Computed values

r²SCAN run on Ba₃FeBi₂O₉ (No. 164), under +4.5% shear between [112̄0] and [11̄00] finished: density of states within about 0.4 eV of the Fermi level = 0.085 states/eV per atom, spin polarisation near the Fermi level = -19.18 %, largest spin moment on one atom = 3.842 μB, energy relative to the unstrained cell = 6.898 meV/atom, shear stress = 3.290 GPa
PBEsol run on MgCdZnTeO₆ (No. 146) (remark: without LO-TO splitting) finished: top optical phonon = 684 cm-1